DFT results

| formula | symmetry | case | theory | remark | result |
|---|---|---|---|---|---|
| β-Ga$_2$O$_3$ | - | tellurium-for-oxygen substitution ($\mathrm{Te_{O}}$), charge +2, on the O site with 3 Ga at 1.84 to 1.94 Å | r²SCAN | such values missed their lab check, which had only other elements | ΔE$_B$(Ga 2p) w.r.t. perfect bulk (initial-state approx., 1 atom, 2.5 Å from defect center) 0.87 eV; ΔE$_B$(Ga 2p) w.r.t. perfect bulk (initial-state approx., 1 atom, 2.6 Å from defect center) 1.37 eV; ΔE$_B$(Ga 2p) w.r.t. perfect bulk (initial-state approx., 1 atom, 2.7 Å from defect center) 1.05 eV; ΔE$_B$(Ga 2p) w.r.t. perfect bulk (initial-state approx., 1 atom, 3.1 Å from defect center) 0.94 eV; Ga 2p binding energy shift from the defect-free crystal in the initial-state approximation, for one atom 3.2 Å from the defect centre (lower value of 2 site types at this distance) 0.73 eV; Ga 2p BE shift vs. defect-free bulk in the initial-state approximation (single atom 3.2 Å from the defect centre, higher-valued of 2 environments at this distance) 1.02 eV |
| wurtzite GaN | P6$_3$mc | beryllium–indium defect pair ($\mathrm{Be_{Ga}}$–$\mathrm{In_{Ga}}$), charge -1 | r²SCAN | such values missed their lab check, which had only other elements | ΔE$_B$(Ga 2p) w.r.t. perfect bulk (initial-state approx., 1 atom, 2.8 Å from defect center) -0.47 eV; initial-state E$_B$(defective) − E$_B$(pristine) for Ga 2p, averaged over 2 atoms 3.5 Å from the defect center -0.43 eV; initial-state E$_B$(defective) − E$_B$(pristine) for Ga 2p, averaged over 4 atoms 4.1 Å from the defect center -0.42 eV; ΔE$_B$(Ga 2p) w.r.t. perfect bulk (initial-state approx., 1 atom, 4.7 Å from defect center) -0.44 eV |
| cubic GaP | - | nitrogen–vacancy defect pair ($\mathrm{N_{P}}$–$\mathrm{Va_{P}}$), charge +3 | r²SCAN | such values missed their lab check, which had only other elements; one k-point can split like atoms by about 0.3 eV | ΔE$_B$(Ga 2p) w.r.t. perfect bulk (initial-state approx., 1 atom, 1.6 Å from defect center) 1.83 eV; initial-state E$_B$(defective) − E$_B$(pristine) for Ga 2p, averaged over 2 atoms 2.8 Å from the defect center 1.25 eV; initial-state E$_B$(defective) − E$_B$(pristine) for P 2p, averaged over 2 atoms 3.2 Å from the defect center 0.99 eV; initial-state E$_B$(defective) − E$_B$(pristine) for Ga 2p, averaged over 2 atoms 3.5 Å from the defect center 1.47 eV; ΔE$_B$(Ga 2p) w.r.t. perfect bulk (initial-state approx., 1 atom, 3.9 Å from defect center) 1.04 eV; initial-state E$_B$(defective) − E$_B$(pristine) for P 2p, averaged over 2 atoms 4.2 Å from the defect center 0.67 eV |
| cubic GaAs | - | magnesium–tellurium defect pair ($\mathrm{Mg_{Ga}}$–$\mathrm{Te_{As}}$), charge 0 | r²SCAN | such values missed their lab check, which had only other elements; one k-point can split like atoms by about 0.3 eV | initial-state E$_B$(defective) − E$_B$(pristine) for Ga 2p, averaged over 3 atoms 3.3 Å from the defect center 0.23 eV; initial-state E$_B$(defective) − E$_B$(pristine) for Ga 2p, averaged over 2 atoms 4.2 Å from the defect center -0.07 eV; initial-state E$_B$(defective) − E$_B$(pristine) for Ga 2p, averaged over 3 atoms 5.0 Å from the defect center -0.11 eV |